Relaxed structures from a DFT study of these cases:
- interstitial N in IrO2 (P42/mnm); N takes a site of O and pushes that atom out
- a neutral Ir vacancy in IrO2 (P42/mnm)
- N trapped at a vacancy of Ir in IrO2 (P42/mnm)
- a neutral O vacancy in IrO2 (P42/mnm)
- N trapped at a vacancy of O in IrO2 (P42/mnm)
- N migration by the interstitial mechanism in IrO2 (P42/mnm); at rest N takes a site of O and pushes that atom out

They can include metastable forms, forms that only their symmetry keeps from distorting, and reference structures, such as a clean host or a free molecule. Many lattices were held, and may come from another functional. Learned potentials proposed many of the starting structures, and made any amorphous part.

A supercell (48 Ir, 1 N and 96 O atoms), relaxed in r2SCAN:
145
Lattice="9.0115 9.0115 0 -9.0115 9.0115 0 0 9.0115 9.5318" pbc="T T T"
O -1.381 3.101 0
N 3.004 3.065 0
Ir -4.502 4.501 0
Ir -0.015 4.518 0
Ir 4.536 4.617 0
O -3.112 5.89 0
O 1.236 6.073 0
O -5.894 7.609 0
O -1.409 7.635 0
O 7.615 7.615 0
O 3.086 7.675 0
Ir -4.5 8.996 0
Ir -0.024 9.034 0
Ir 4.514 9.016 0
O -7.611 10.329 0
O -3.138 10.418 0
O 1.382 10.411 0
O 5.912 10.393 0
O -1.404 12.14 0
O 3.116 12.127 0
Ir 0 13.517 0
O -3.003 14.844 0
O 1.396 14.9 0
Ir -0.008 18 0
O 0.83 3.599 1.594
O -0.872 5.363 1.592
O 3.779 5.564 1.637
Ir -2.254 6.757 1.587
Ir 2.232 6.81 1.59
O -3.643 8.142 1.591
O 5.373 8.144 1.587
O 0.832 8.179 1.588
O -5.361 9.843 1.594
O -0.884 9.893 1.588
O 3.652 9.882 1.588
O 8.153 9.863 1.593
Ir -6.76 11.205 1.603
Ir -2.272 11.281 1.587
Ir 2.253 11.267 1.587
Ir 6.766 11.259 1.589
O 5.372 12.648 1.588
O -3.656 12.688 1.592
O 0.858 12.653 1.589
O -0.846 14.385 1.596
O 3.65 14.378 1.587
Ir -2.236 15.769 1.601
Ir 2.254 15.764 1.591
O 0.852 17.145 1.599
Ir 0.002 4.499 3.172
O 1.394 5.898 3.164
O -1.398 7.63 3.17
O 3.103 7.647 3.187
Ir -4.503 9.003 3.182
Ir -0.016 9.026 3.172
Ir 4.51 9.011 3.175
O -3.126 10.408 3.175
O 1.385 10.407 3.172
O 5.901 10.399 3.175
O -5.906 12.133 3.167
O -1.402 12.136 3.177
O 3.115 12.13 3.177
O 7.617 12.127 3.182
Ir -4.504 13.541 3.184
Ir 0.002 13.516 3.181
Ir 4.506 13.515 3.175
O -3.089 14.902 3.194
O 1.396 14.9 3.181
O 5.902 14.903 3.176
O -1.397 16.638 3.189
O 3.113 16.629 3.181
Ir -0.009 18.014 3.194
O 1.369 19.384 3.231
O -0.851 5.374 4.758
Ir -2.245 6.758 4.758
Ir 2.249 6.76 4.762
O 0.845 8.14 4.75
O -5.363 9.876 4.769
O -0.876 9.874 4.76
O 3.648 9.876 4.762
Ir -2.262 11.268 4.765
Ir 2.248 11.262 4.76
Ir 6.75 11.268 4.767
O -3.661 12.643 4.766
O 5.35 12.643 4.765
O 0.861 12.652 4.767
O -5.366 14.389 4.774
O -0.851 14.385 4.773
O 3.646 14.389 4.758
Ir -2.245 15.77 4.774
Ir 2.249 15.771 4.769
O -3.641 17.157 4.763
O 0.845 17.152 4.782
O 5.371 17.158 4.769
O -0.876 18.886 4.771
Ir 2.248 20.274 4.771
O 0.862 21.664 4.764
O -1.397 7.627 6.343
Ir -0.009 9.003 6.338
O 1.369 10.372 6.3
O -1.395 12.127 6.35
Ir 4.508 13.542 6.348
O 5.923 14.902 6.337
O 3.103 16.659 6.344
Ir -4.503 18.014 6.35
O -3.111 10.399 6.357
O -5.896 12.13 6.355
O 3.105 12.134 6.364
Ir -4.505 13.515 6.357
Ir 0.002 13.51 6.36
O -7.615 14.9 6.35
O -3.11 14.903 6.356
O 1.394 14.91 6.368
O -5.899 16.629 6.351
O -1.398 16.641 6.362
Ir -0.016 18.038 6.36
Ir 4.51 18.023 6.356
O -3.126 19.419 6.357
O 1.385 19.418 6.359
O -1.402 21.148 6.354
Ir 0.002 22.528 6.351
O -0.859 9.863 7.938
Ir 2.252 11.205 7.928
Ir -2.245 11.259 7.942
O -3.64 12.649 7.943
O 0.829 12.609 7.938
O -5.361 14.378 7.945
O -0.872 14.375 7.94
O 3.78 14.578 7.894
Ir -6.757 15.764 7.941
Ir -2.254 15.769 7.944
Ir 2.232 15.822 7.942
Ir 6.775 15.77 7.93
O -8.159 17.145 7.932
O -3.643 17.153 7.94
O 0.832 17.191 7.944
O 5.373 17.155 7.945
O -5.361 18.855 7.937
O -0.884 18.905 7.943
O 3.652 18.893 7.944
Ir -2.272 20.293 7.944
Ir 2.253 20.278 7.944
O -3.656 21.7 7.939
O 0.858 21.664 7.942
O -0.846 23.396 7.936
O 2.616 13.326 9.53

A supercell (47 Ir, 1 N and 96 O atoms), relaxed in r2SCAN:
144
Lattice="9.0115 9.0115 0 -9.0115 9.0115 0 0 9.0115 9.5318" pbc="T T T"
O -1.395 3.111 0.013
Ir -4.526 4.527 0
Ir -0.005 4.503 0.001
O -3.127 5.906 -0.001
Ir 4.509 9.018 0.001
O -7.507 10.429 0.012
O 5.901 10.408 0.014
O -5.876 12.145 0
O 3.106 12.14 -0.001
O -3.133 14.887 0
O -1.415 16.515 0.012
O 0.87 3.644 1.584
O -0.861 5.373 1.587
O 3.647 5.365 1.588
Ir -2.254 6.761 1.587
Ir 2.257 6.755 1.577
O -3.648 8.148 1.587
O 0.865 8.147 1.582
O 5.368 8.142 1.583
O -5.349 9.891 1.587
O -0.86 9.872 1.59
O 3.639 9.873 1.587
Ir -6.74 11.275 1.564
Ir -2.25 11.261 1.588
Ir 2.251 11.267 1.588
Ir 6.766 11.257 1.613
O -3.642 12.653 1.592
O 0.864 12.659 1.587
O 5.36 12.663 1.577
O -0.879 14.36 1.587
O 3.621 14.403 1.584
Ir -2.263 15.752 1.565
Ir 2.208 15.816 1.596
O 0.877 17.145 1.65
O 8.085 9.943 1.755
Ir -0.001 18.024 3.139
Ir 0.001 4.507 3.174
O 1.403 5.884 3.163
O -1.388 7.621 3.177
O 3.128 7.609 3.162
Ir -4.504 9.013 3.176
Ir 0.006 9.006 3.179
Ir 4.505 9.011 3.174
O -3.111 10.399 3.177
O 1.391 10.399 3.177
O 5.854 10.443 3.19
O -5.895 12.13 3.187
O -1.388 12.123 3.177
O 3.109 12.132 3.174
O 7.58 12.171 3.19
Ir -4.504 13.516 3.186
Ir -0.001 13.516 3.176
Ir 4.496 13.528 3.167
O -3.118 14.907 3.188
O 1.396 14.905 3.178
O 5.892 14.914 3.174
O -1.394 16.62 3.161
O 3.118 16.628 3.178
O 1.405 19.417 3.161
Ir 2.262 6.75 4.742
O 0.885 8.127 4.735
O 0.863 17.16 4.739
O -0.868 18.892 4.746
O -0.858 5.372 4.763
O -3.643 8.148 4.766
O -5.368 9.873 4.766
O -0.857 9.869 4.784
O 3.64 9.871 4.763
Ir -6.755 11.267 4.764
Ir -2.25 11.262 4.76
Ir 2.255 11.266 4.768
Ir 6.75 11.273 4.774
O -3.647 12.659 4.772
O 0.863 12.655 4.766
O 5.359 12.664 4.76
O -5.364 14.375 4.762
O -0.86 14.38 4.766
O 3.642 14.382 4.762
Ir -2.255 15.767 4.764
Ir 2.252 15.772 4.768
Ir 6.758 15.768 4.768
O -3.639 17.164 4.761
O 0.859 21.663 4.762
O -3.126 10.409 6.34
O -1.397 12.137 6.34
O 3.114 12.131 6.346
Ir 4.503 13.521 6.343
O -7.601 14.891 6.335
O 5.892 14.91 6.345
O -5.879 16.613 6.335
O -1.388 16.633 6.349
Ir -0.001 18.025 6.339
O 1.391 19.412 6.349
O -1.396 7.61 6.372
Ir 0.014 8.998 6.389
O 1.402 10.408 6.372
O -5.901 12.134 6.356
Ir -4.517 13.529 6.362
Ir 0 13.515 6.354
O -3.122 14.913 6.356
O 1.39 14.906 6.355
O 3.117 16.634 6.355
Ir -4.503 18.024 6.35
Ir 4.508 18.024 6.354
O -3.116 19.414 6.357
O -1.391 21.139 6.357
Ir 0 22.526 6.35
O -8.103 17.116 7.839
Ir -2.255 11.267 7.927
O -5.385 14.397 7.948
O -0.867 14.376 7.942
O 3.644 14.38 7.94
Ir -6.785 15.797 7.918
Ir -2.254 15.771 7.941
Ir 2.253 15.771 7.939
O -3.646 17.159 7.941
O 0.861 17.162 7.934
O -5.351 18.898 7.942
O -0.86 18.884 7.937
O 3.648 18.892 7.942
Ir -2.252 20.275 7.943
Ir 2.252 20.278 7.941
O -3.644 21.667 7.936
O 0.864 21.669 7.941
O -0.875 23.373 7.941
N -0.877 9.886 7.95
Ir 2.271 11.273 7.971
O -3.679 12.693 7.952
O 0.864 12.65 7.95
Ir 6.75 15.752 7.971
O 5.374 17.16 7.95
O -0.526 9.529 9.041
Ir 4.507 13.516 9.53
O 1.388 14.907 9.524
O -1.39 16.633 9.529
O 3.116 16.636 9.524
O -5.926 16.654 9.525
Ir -4.507 18.022 9.529
Ir 0.001 18.023 9.527
O -3.108 19.407 9.53
O 1.391 19.413 9.529
O -1.384 21.131 9.531
Ir 0.001 22.53 9.529
O 1.37 23.95 9.525

A supercell (47 Ir, 1 N and 96 O atoms), relaxed in r2SCAN:
144
Lattice="9.0115 9.0115 0 -9.0115 9.0115 0 0 9.0115 9.5318" pbc="T T T"
O 0.582 0.601 -0.001
N 1.437 1.442 -0.001
O -1.375 3.085 -0.001
O 3.129 3.129 0
Ir -0.008 4.511 0
Ir 4.509 4.509 0
O -3.115 5.897 0
O 1.385 5.901 0
O 5.887 5.887 0
O -5.926 7.638 0
O -1.39 7.622 0
O 3.11 7.625 0
O 7.582 7.582 0
Ir -4.501 9.004 0
Ir -0.001 9.011 0
Ir 4.506 9.013 0
O -3.11 10.397 0
O 1.389 10.4 0
O 5.912 10.388 -0.001
O -1.387 12.122 0
O 3.113 12.126 0
Ir 0.001 13.518 0
Ir 4.504 13.517 0
O 1.376 14.926 0
O 0.859 3.655 1.59
O -0.865 5.37 1.59
O 3.646 5.368 1.593
Ir -2.252 6.76 1.59
Ir 2.252 6.758 1.588
O -3.642 8.147 1.591
O 0.86 8.15 1.592
O 5.361 8.139 1.583
O -5.357 9.872 1.59
O -0.862 9.872 1.591
O 3.642 9.874 1.587
Ir 6.776 11.241 1.605
Ir -6.755 11.269 1.577
Ir -2.254 11.263 1.588
Ir 2.25 11.263 1.589
O -3.644 12.657 1.593
O 0.862 12.654 1.587
O 5.378 12.652 1.578
O -0.873 14.373 1.583
O 3.639 14.39 1.578
Ir -2.253 15.77 1.555
Ir 2.229 15.789 1.605
O 8.047 9.866 1.718
O 0.858 17.066 1.716
Ir -0.008 18.015 3.148
Ir -0.002 4.51 3.179
O 1.391 5.895 3.177
O -1.391 7.622 3.182
O 3.114 7.619 3.172
Ir -4.502 9.011 3.179
Ir -0.001 9.011 3.188
Ir 4.502 9.01 3.175
O -3.116 10.402 3.176
O 1.387 10.4 3.18
O 5.857 10.439 3.187
O -5.882 12.141 3.211
O -1.393 12.126 3.173
O 3.116 12.129 3.172
O 7.604 12.143 3.184
Ir -4.499 13.525 3.189
Ir -0.002 13.515 3.175
Ir 4.508 13.52 3.165
O -3.111 14.912 3.178
O 1.426 14.871 3.187
O 5.898 14.909 3.175
O -1.401 16.621 3.165
O 3.132 16.616 3.184
O 1.392 19.416 3.167
O 0.862 17.153 4.748
O -0.871 18.884 4.748
O -0.862 5.371 4.77
O -3.642 8.15 4.77
O 0.861 8.142 4.783
O -0.871 9.873 4.783
O 3.64 9.871 4.764
Ir -6.756 11.268 4.77
Ir -2.259 11.27 4.759
Ir 2.256 11.268 4.761
Ir 6.753 11.27 4.772
O -3.638 12.669 4.771
O 0.859 12.652 4.764
O 5.374 12.669 4.76
O -5.354 14.386 4.771
O -0.862 14.382 4.761
O 3.657 14.385 4.76
Ir -6.754 15.766 4.759
Ir -2.256 15.767 4.761
Ir 2.258 15.765 4.772
Ir 6.756 15.767 4.77
O -3.642 17.161 4.761
O 3.64 18.882 4.767
O 0.859 21.664 4.767
O -3.155 10.44 6.344
O -1.409 12.144 6.348
O 3.13 12.141 6.32
Ir 4.513 13.524 6.342
O -7.585 14.871 6.344
O -5.88 16.616 6.348
O -1.391 16.633 6.35
Ir -0.001 18.022 6.344
O -1.401 7.61 6.366
Ir -0.008 9.004 6.383
O 1.392 10.405 6.364
O -5.895 12.129 6.359
Ir -4.504 13.52 6.366
Ir -0.001 13.522 6.352
O -3.114 14.91 6.356
O 1.391 14.907 6.355
O 5.901 14.912 6.353
O 3.114 16.63 6.359
Ir -4.502 18.022 6.352
Ir 4.502 18.021 6.356
O -3.116 19.414 6.355
O 1.387 19.411 6.351
O -1.393 21.137 6.359
Ir -0.002 22.526 6.356
O -0.965 9.866 7.813
O -8.155 17.065 7.815
Ir -2.236 11.241 7.926
O 0.859 12.667 7.941
O -0.865 14.382 7.941
O 3.646 14.379 7.938
Ir -6.783 15.789 7.927
Ir -2.252 15.772 7.942
Ir 2.252 15.769 7.944
O -3.642 17.158 7.941
O 0.86 17.161 7.94
O 5.361 17.151 7.948
O -5.357 18.883 7.941
O -0.862 18.883 7.94
O 3.642 18.886 7.944
Ir -2.254 20.275 7.944
Ir 2.251 20.274 7.943
O -3.644 21.669 7.938
O 0.862 21.665 7.944
O -0.873 23.385 7.948
Ir 2.257 11.269 7.954
O -3.634 12.652 7.954
O -5.372 14.39 7.954
Ir 6.758 15.77 7.976

A supercell (48 Ir, 1 N and 95 O atoms), relaxed in r2SCAN:
144
Lattice="9.0115 9.0115 0 -9.0115 9.0115 0 0 9.0115 9.5318" pbc="T T T"
Ir 0.056 0.056 -0.001
O -1.386 3.115 0
O 3.112 3.113 0
Ir -4.507 4.505 0
Ir -0.005 4.515 0
Ir 4.504 4.505 0
O -3.115 5.896 0
O 1.388 5.901 -0.001
O 5.895 5.895 0
O -5.898 7.627 0
O -1.392 7.621 -0.001
O 3.116 7.621 -0.001
O 7.625 7.626 -0.001
Ir -4.497 9.007 0
Ir -0.001 9.011 0
Ir 4.506 9.012 0
O -3.112 10.4 -0.001
O 1.389 10.401 0
O 5.896 10.403 0
O -1.393 12.129 0
O 3.112 12.125 0
Ir 0 13.519 0
O 1.392 14.908 -0.001
O 0.859 3.651 1.585
O -0.863 5.372 1.591
O 3.642 5.366 1.591
Ir -2.254 6.758 1.59
Ir 2.253 6.758 1.589
O -3.641 8.148 1.591
O 0.861 8.148 1.588
O 5.368 8.148 1.587
O -5.36 9.871 1.585
O -0.863 9.874 1.588
O 3.643 9.874 1.588
O 8.152 9.878 1.594
Ir -6.787 11.237 1.554
Ir -2.254 11.265 1.589
Ir 2.25 11.262 1.59
Ir 6.758 11.266 1.588
O -3.647 12.654 1.591
O 0.86 12.654 1.589
O 5.365 12.653 1.587
O -0.864 14.381 1.587
O 3.641 14.378 1.587
Ir -2.253 15.771 1.584
Ir 2.253 15.77 1.588
O 0.865 17.163 1.593
Ir 0 4.508 3.178
O 1.39 5.896 3.178
O -1.394 7.62 3.179
O 3.113 7.621 3.176
Ir -4.505 9.012 3.178
Ir -0.002 9.01 3.177
Ir 4.505 9.011 3.176
O -3.115 10.401 3.178
O 1.387 10.399 3.178
O 5.896 10.401 3.176
O -5.897 12.128 3.185
O -1.393 12.127 3.177
O 3.111 12.124 3.18
O 7.618 12.13 3.176
Ir -4.509 13.514 3.182
Ir -0.001 13.517 3.176
Ir 4.503 13.515 3.176
O -3.117 14.907 3.177
O 1.39 14.908 3.176
O 5.894 14.906 3.177
O -1.395 16.63 3.176
O 3.116 16.631 3.176
Ir -0.005 18.019 3.179
O 1.384 19.405 3.167
O -0.863 5.368 4.766
Ir 2.252 6.758 4.766
O 0.858 8.146 4.765
O -5.37 9.874 4.765
O -0.866 9.872 4.765
O 3.642 9.873 4.767
Ir -6.76 11.263 4.759
Ir -2.254 11.265 4.766
Ir 2.251 11.264 4.771
Ir 6.758 11.265 4.765
O -8.151 12.654 4.764
O -3.645 12.655 4.767
O 0.86 12.654 4.767
O 5.367 12.655 4.764
O -5.368 14.38 4.767
O -0.863 14.379 4.765
O 3.643 14.38 4.764
Ir -2.257 15.767 4.763
Ir 2.252 15.77 4.765
Ir 6.755 15.767 4.767
O -3.646 17.16 4.764
O 0.858 17.157 4.766
O 5.366 17.16 4.767
O -0.866 18.883 4.766
O 3.115 12.128 6.347
Ir 4.502 13.514 6.349
O -1.395 7.618 6.355
Ir -0.005 9.007 6.353
O -3.115 10.402 6.355
O 1.382 10.395 6.364
O -5.901 12.124 6.351
O -1.393 12.13 6.355
Ir -4.509 13.515 6.355
Ir -0.001 13.519 6.353
O -7.622 14.908 6.355
O -3.117 14.906 6.354
O 1.39 14.908 6.353
O 5.895 14.907 6.354
O -5.895 16.631 6.355
O -1.394 16.631 6.352
O 3.113 16.632 6.355
Ir -4.505 18.023 6.353
Ir -0.002 18.022 6.354
Ir 4.505 18.023 6.355
O -3.115 19.413 6.353
O 1.387 19.41 6.353
O -1.392 21.138 6.354
Ir -0.001 22.529 6.355
O -0.859 9.88 7.938
Ir -2.254 11.266 7.943
O -3.647 12.653 7.944
O 0.858 12.662 7.946
O -5.37 14.378 7.944
O -0.863 14.383 7.94
O 3.642 14.377 7.94
Ir -6.758 15.77 7.943
Ir -2.254 15.77 7.941
Ir 2.253 15.77 7.942
Ir 6.758 15.771 7.947
O -8.146 17.163 7.938
O -3.641 17.16 7.94
O 0.861 17.16 7.943
O 5.368 17.159 7.944
O -5.36 18.882 7.946
O -0.863 18.886 7.943
O 3.643 18.885 7.943
Ir -2.254 20.277 7.942
Ir 2.25 20.274 7.941
O -3.648 21.665 7.94
O 0.86 21.666 7.942
O -0.864 23.393 7.944
Ir 2.224 11.236 7.977
N 1.396 10.405 9.53
